DFT results

formula & symmetry & case & method & remark & result \\
\hline
zircon-type HfSiO$_4$ & - & pair made of a titanium dopant on a hafnium site and a lanthanum dopant on a hafnium site (Ti$_\text{Hf}$–La$_\text{Hf}$), in its lowest form at each charge & HSEsol & not checked against measurements & lowest eigenvalue of the elastic dipole tensor in charge state -1, with the Fermi level at the VBM (positive for lattice expansion) 15.5 eV; middle principal elastic dipole moment at charge -1, Fermi level at VBM (sign convention: positive expands the crystal) 15.7 eV; largest elastic dipole eigenvalue at charge -1, Fermi energy at the valence-band maximum (positive if the lattice expands) 19.5 eV \\
AlAs (aluminum arsenide) & - & pair made of a vacant aluminum site and an oxygen dopant on an arsenic site (Va$_\text{Al}$–O$_\text{As}$), in its lowest form at each charge & r²SCAN & not checked against measurements & lowest eigenvalue of the elastic dipole tensor in charge state -2, with the Fermi level at the VBM (positive for lattice expansion) -18.6 eV; middle principal elastic dipole moment at charge -2, Fermi level at VBM (sign convention: positive expands the crystal) -18.6 eV; largest elastic dipole eigenvalue at charge -2, Fermi energy at the valence-band maximum (positive if the lattice expands) -9.9 eV \\
3C-SiC & F$\bar{4}$3m, No. 216 & pair made of a vacant silicon site and a carbon-on-silicon antisite (Va$_\text{Si}$–C$_\text{Si}$), in its lowest form at each charge & DD-r²SCAN & the spin is unsure; not checked against measurements & lowest eigenvalue of the elastic dipole tensor in charge state 0 (positive for lattice expansion) -14.3 eV; intermediate eigenvalue of the elastic dipole tensor in charge state 0 (positive for lattice expansion) -9.5 eV; largest principal value of the elastic dipole tensor in charge state 0 (positive for lattice expansion) -4.4 eV \\
GaP (gallium phosphide) & - & pair made of a vacant phosphorus site and a tellurium dopant on a phosphorus site (Va$_\text{P}$–Te$_\text{P}$), in its lowest form at each charge & DD-r²SCAN & not checked against measurements & lowest eigenvalue of the elastic dipole tensor in charge state 0 (positive for lattice expansion) -8.9 eV; intermediate eigenvalue of the elastic dipole tensor in charge state 0 (positive for lattice expansion) -6.8 eV; largest principal value of the elastic dipole tensor in charge state 0 (positive for lattice expansion) 8.0 eV \\
HfZrO$_4$ (hafnium zirconium oxide) & Pc, No. 7 & pair made of the oxygen self-interstitial and a tantalum dopant on a hafnium site (O$_\text{i}$–Ta$_\text{Hf}$), an ordered alloy, in its lowest form at each charge & r²SCAN & not checked against measurements & lowest eigenvalue of the elastic dipole tensor in charge state +1, with the Fermi level at the VBM (positive for lattice expansion) -5.5 eV; middle principal elastic dipole moment at charge +1, Fermi level at VBM (sign convention: positive expands the crystal) 5.6 eV; largest elastic dipole eigenvalue at charge +1, Fermi energy at the valence-band maximum (positive if the lattice expands) 10.7 eV \\
monoclinic ZrO$_2$ & P2$_1$/c, No. 14 & pair made of a vacant oxygen site and a niobium dopant on a zirconium site (Va$_\text{O}$–Nb$_\text{Zr}$), in its lowest form at each charge & r²SCAN & the supercell may bias an open shell's anisotropy; not checked against measurements & lowest eigenvalue of the elastic dipole tensor in charge state -1, with the Fermi level at the VBM (positive for lattice expansion) -2.3 eV; middle principal elastic dipole moment at charge -1, Fermi level at VBM (sign convention: positive expands the crystal) -2.0 eV; largest elastic dipole eigenvalue at charge -1, Fermi energy at the valence-band maximum (positive if the lattice expands) 3.2 eV \\
ZnO (zinc oxide) & - & platinum dopant on a zinc site (Pt$_\text{Zn}$), in its lowest form at each charge & r²SCAN & the spin is unsure; not checked against measurements & lowest eigenvalue of the elastic dipole tensor in charge state 0 (positive for lattice expansion) 1.7 eV; intermediate eigenvalue of the elastic dipole tensor in charge state 0 (positive for lattice expansion) 7.4 eV; largest principal value of the elastic dipole tensor in charge state 0 (positive for lattice expansion) 14.3 eV \\
cubic Y$_2$O$_3$ & - & pair made of a vacant yttrium site and a scandium dopant on an yttrium site (Va$_\text{Y}$–Sc$_\text{Y}$), in the lowest form on its migration path & HSE & a rival form or path lies close; not checked against measurements & lowest eigenvalue of the elastic dipole tensor in charge state -3, with the Fermi level at the VBM (positive for lattice expansion) 1.6 eV; middle principal elastic dipole moment at charge -3, Fermi level at VBM (sign convention: positive expands the crystal) 3.5 eV; largest elastic dipole eigenvalue at charge -3, Fermi energy at the valence-band maximum (positive if the lattice expands) 12.8 eV \\
AlN (aluminum nitride) & - & pair made of a titanium dopant on an aluminum site and a silicon dopant on an aluminum site (Ti$_\text{Al}$–Si$_\text{Al}$), in its lowest form at each charge & DD-r²SCAN & not checked against measurements & lowest eigenvalue of the elastic dipole tensor in charge state +1, with the Fermi level at the VBM (positive for lattice expansion) -1.2 eV; middle principal elastic dipole moment at charge +1, Fermi level at VBM (sign convention: positive expands the crystal) 1.9 eV; largest elastic dipole eigenvalue at charge +1, Fermi energy at the valence-band maximum (positive if the lattice expands) 4.5 eV \\
hexagonal La2O3 & P-3m1 & Hf on La's site next to interstitial H, in its lowest form at each charge & HSE & not checked against measurements & lowest eigenvalue of the elastic dipole tensor in charge state +2, with the Fermi level at the VBM (positive for lattice expansion) -3.3 eV; middle principal elastic dipole moment at charge +2, Fermi level at VBM (sign convention: positive expands the crystal) 0.5 eV; largest elastic dipole eigenvalue at charge +2, Fermi energy at the valence-band maximum (positive if the lattice expands) 5.3 eV \\
HfO$_2$ (hafnium oxide) & Pca2$_1$, No. 29 & pair made of a tantalum dopant on a hafnium site and an aluminum dopant on a hafnium site (Ta$_\text{Hf}$–Al$_\text{Hf}$), in its lowest form at each charge & r²SCAN & the supercell may bias an open shell's anisotropy; not checked against measurements & lowest eigenvalue of the elastic dipole tensor in charge state -1, with the Fermi level at the VBM (positive for lattice expansion) -9.4 eV; middle principal elastic dipole moment at charge -1, Fermi level at VBM (sign convention: positive expands the crystal) -7.0 eV; largest elastic dipole eigenvalue at charge -1, Fermi energy at the valence-band maximum (positive if the lattice expands) 2.6 eV \\
alpha-Al$_2$O$_3$ & - & rhodium in an interstitial position (Rh$_\text{i}$), in its lowest form at each charge & HSE & the supercell may bias an open shell's anisotropy; not checked against measurements & lowest eigenvalue of the elastic dipole tensor in charge state +1, with the Fermi level at the VBM (positive for lattice expansion) 22.0 eV; middle principal elastic dipole moment at charge +1, Fermi level at VBM (sign convention: positive expands the crystal) 22.0 eV; largest elastic dipole eigenvalue at charge +1, Fermi energy at the valence-band maximum (positive if the lattice expands) 36.1 eV \\
bixbyite Sc$_2$O$_3$ & - & hydrogen in an interstitial position (H$_\text{i}$), in the lowest form on its migration path & HSE & a rival form or path lies close; not checked against measurements & lowest eigenvalue of the elastic dipole tensor in charge state -1, with the Fermi level at the VBM (positive for lattice expansion) 2.6 eV; middle principal elastic dipole moment at charge -1, Fermi level at VBM (sign convention: positive expands the crystal) 5.0 eV; largest elastic dipole eigenvalue at charge -1, Fermi energy at the valence-band maximum (positive if the lattice expands) 5.0 eV \\
Si$_2$N$_2$O & Cmc2$_1$, No. 36 & carbon in an interstitial position (C$_\text{i}$), in the lowest form on its migration path & r²SCAN & a rival form or path lies close; not checked against measurements & lowest eigenvalue of the elastic dipole tensor in charge state -2, with the Fermi level at the VBM (positive for lattice expansion) 5.7 eV; middle principal elastic dipole moment at charge -2, Fermi level at VBM (sign convention: positive expands the crystal) 12.9 eV; largest elastic dipole eigenvalue at charge -2, Fermi energy at the valence-band maximum (positive if the lattice expands) 18.0 eV \\
low quartz (SiO$_2$) & - & gold dopant on a silicon site (Au$_\text{Si}$), in its lowest form at each charge & HSEsol & the supercell may bias an open shell's anisotropy; not checked against measurements & lowest eigenvalue of the elastic dipole tensor in charge state +1, with the Fermi level at the VBM (positive for lattice expansion) -2.8 eV; middle principal elastic dipole moment at charge +1, Fermi level at VBM (sign convention: positive expands the crystal) 3.0 eV; largest elastic dipole eigenvalue at charge +1, Fermi energy at the valence-band maximum (positive if the lattice expands) 12.1 eV \\
cassiterite (SnO$_2$) & - & pair made of an indium dopant on a tin site and an indium dopant on a tin site (In$_\text{Sn}$–In$_\text{Sn}$), in its lowest form at each charge & DD-r²SCAN & the supercell may bias an open shell's anisotropy; not checked against measurements & lowest eigenvalue of the elastic dipole tensor in charge state -1, with the Fermi level at the VBM (positive for lattice expansion) 8.4 eV; middle principal elastic dipole moment at charge -1, Fermi level at VBM (sign convention: positive expands the crystal) 16.1 eV; largest elastic dipole eigenvalue at charge -1, Fermi energy at the valence-band maximum (positive if the lattice expands) 18.3 eV \\
beta-Ga$_2$O$_3$ & C2/m, No. 12 & pair made of a germanium dopant on a gallium site and a carbon dopant on an oxygen site (Ge$_\text{Ga}$–C$_\text{O}$), in its lowest form at each charge & r²SCAN & not checked against measurements & lowest eigenvalue of the elastic dipole tensor in charge state +1, with the Fermi level at the VBM (positive for lattice expansion) -7.4 eV; middle principal elastic dipole moment at charge +1, Fermi level at VBM (sign convention: positive expands the crystal) 8.4 eV; largest elastic dipole eigenvalue at charge +1, Fermi energy at the valence-band maximum (positive if the lattice expands) 9.3 eV \\
α-BeO & - & silver in an interstitial position (Ag$_\text{i}$), in the lowest form on its migration path & GGA-PBEsol & a rival form or path lies close; the supercell may bias an open shell's anisotropy; not checked against measurements & lowest eigenvalue of the elastic dipole tensor in charge state 0 (positive for lattice expansion) 29.3 eV; intermediate eigenvalue of the elastic dipole tensor in charge state 0 (positive for lattice expansion) 29.5 eV; largest principal value of the elastic dipole tensor in charge state 0 (positive for lattice expansion) 39.3 eV \\
TiN (titanium nitride) & - & pair made of a vacant titanium site and a manganese dopant on a titanium site (Va$_\text{Ti}$–Mn$_\text{Ti}$), in the lowest form on its migration path & r²SCAN & a rival form or path lies close; not checked against measurements & P$_{min}$, lowest principal value of the elastic dipole tensor P$_{ij}$ (P > 0 for expansion) -6.0 eV; P$_2$, elastic dipole tensor eigenvalue with P$_1$ ≤ P$_2$ ≤ P$_3$ (positive for expansion) -3.1 eV; largest principal value of the elastic dipole tensor (positive for lattice expansion) -3.1 eV \\
anatase (TiO$_2$) & - & pair made of an yttrium dopant on a titanium site and an aluminum dopant on a titanium site (Y$_\text{Ti}$–Al$_\text{Ti}$), in its lowest form at each charge & HSE & not checked against measurements & lowest eigenvalue of the elastic dipole tensor in charge state -2, with the Fermi level at the VBM (positive for lattice expansion) 13.3 eV; middle principal elastic dipole moment at charge -2, Fermi level at VBM (sign convention: positive expands the crystal) 19.5 eV; largest elastic dipole eigenvalue at charge -2, Fermi energy at the valence-band maximum (positive if the lattice expands) 20.4 eV \\
MgO & Fm-3m & Li on Mg's site next to N on O's site, in its lowest form at each charge & HSE & the supercell may bias an open shell's anisotropy; not checked against measurements & lowest eigenvalue of the elastic dipole tensor in charge state +3, with the Fermi level at the VBM (positive for lattice expansion) 10.0 eV; middle principal elastic dipole moment at charge +3, Fermi level at VBM (sign convention: positive expands the crystal) 13.2 eV; largest elastic dipole eigenvalue at charge +3, Fermi energy at the valence-band maximum (positive if the lattice expands) 25.1 eV \\
rhombohedral perovskite LaAlO$_3$ & - & pair made of a vacant oxygen site and a silicon dopant on an aluminum site (Va$_\text{O}$–Si$_\text{Al}$), in its lowest form at each charge & HSE & rough, as the host's stress is far from linear; the pair may not be bound; the supercell may bias an open shell's anisotropy; not checked against measurements & lowest eigenvalue of the elastic dipole tensor in charge state +2, with the Fermi level at the VBM (positive for lattice expansion) -6.7 eV; middle principal elastic dipole moment at charge +2, Fermi level at VBM (sign convention: positive expands the crystal) -3.0 eV; largest elastic dipole eigenvalue at charge +2, Fermi energy at the valence-band maximum (positive if the lattice expands) -2.0 eV \\
GaAs (gallium arsenide) & - & zirconium dopant on a gallium site (Zr$_\text{Ga}$), in its lowest form at each charge & r²SCAN & - & lowest eigenvalue of the elastic dipole tensor in charge state 0 (positive for lattice expansion) 5.6 eV; intermediate eigenvalue of the elastic dipole tensor in charge state 0 (positive for lattice expansion) 5.6 eV; largest principal value of the elastic dipole tensor in charge state 0 (positive for lattice expansion) 8.0 eV \\